First-principles data

* alpha-quartz SiO2 (P3221), Mg on Si's site next to P on Si's site, charge -1: r2SCAN (remark: such values missed their lab check) ΔE$_{B}$(O 1s) w.r.t. perfect bulk (initial-state approx., 1 atom, 0.7 Å from defect center) -1.15 eV, ΔE$_{B}$(O 1s) w.r.t. perfect bulk (initial-state approx., 1 atom, 2.3 Å from defect center) 0.52 eV, ΔE$_{B}$(O 1s) w.r.t. perfect bulk (initial-state approx., 1 atom, 2.4 Å from defect center) -3.19 eV, ΔE$_{B}$(O 1s) w.r.t. perfect bulk (initial-state approx., 1 atom, 2.6 Å from defect center) 0.56 eV, ΔE$_{B}$(O 1s) w.r.t. perfect bulk (initial-state approx., 1 atom, 2.8 Å from defect center) -3.26 eV, ΔE$_{B}$(O 1s) w.r.t. perfect bulk (initial-state approx., 1 atom, 2.9 Å from defect center) 0.54 eV
* monoclinic ZrO2 (P21/c), Ge on Zr's site next to N on O's site, charge -1, on the O site with 4 Zr at 2.15 to 2.27 Å: r2SCAN (remark: such values missed their lab check) ΔE$_{B}$(O 1s) w.r.t. perfect bulk (initial-state approx., 1 atom, 2.2 Å from defect center) 0.24 eV, O 1s binding energy shift from the defect-free crystal in the initial-state approximation, for one atom 2.4 Å from the defect centre (lower value of 2 site types at this distance) -0.47 eV, initial-state O 1s core-level shift (CLS, binding-energy scale) from pristine bulk for one atom in the shell 2.4 Å from the defect center, higher in value of the shell's 2 site classes 0.24 eV, ΔE$_{B}$(O 1s) w.r.t. perfect bulk (initial-state approx., 1 atom, 2.6 Å from defect center) -0.79 eV, ΔE$_{B}$(O 1s) w.r.t. perfect bulk (initial-state approx., 1 atom, 2.8 Å from defect center) 0.27 eV, ΔE$_{B}$(O 1s) w.r.t. perfect bulk (initial-state approx., 1 atom, 2.9 Å from defect center) -0.64 eV
* corundum (Al$_{2}$O$_{3}$), pair made of a chlorine dopant on an oxygen site and a germanium dopant on an aluminum site, net charge 0 e: r2SCAN (remark: such values missed their lab check) initial-state contribution to the O 1s XPS binding-energy shift from the pristine crystal, averaged over 2 atoms 3.4 Å from the defect centre 0.03 eV, initial-state contribution to the O 1s XPS binding-energy shift from the pristine crystal, averaged over 2 atoms 3.7 Å from the defect centre 0.11 eV, ΔE$_{B}$(O 1s) w.r.t. perfect bulk (initial-state approx., 1 atom, 4.0 Å from defect center) 0.13 eV, ΔE$_{B}$(O 1s) w.r.t. perfect bulk (initial-state approx., 1 atom, 4.3 Å from defect center) -0.30 eV, ΔE$_{B}$(O 1s) w.r.t. perfect bulk (initial-state approx., 1 atom, 4.8 Å from defect center) 0.31 eV, ΔE$_{B}$(O 1s) w.r.t. perfect bulk (initial-state approx., 1 atom, 5.0 Å from defect center) -0.30 eV
* HfZrO$_{4}$ (Pc), aluminum dopant on a hafnium site, defect with net charge -1 in the polar orthorhombic polymorph, (001) planes occupied alternately by hafnium and zirconium: r2SCAN (remark: such values missed their lab check) ΔE$_{B}$(O 1s) w.r.t. perfect bulk (initial-state approx., 1 atom, 3.3 Å from defect center) -0.09 eV, ΔE$_{B}$(O 1s) w.r.t. perfect bulk (initial-state approx., 1 atom, 3.6 Å from defect center) -0.12 eV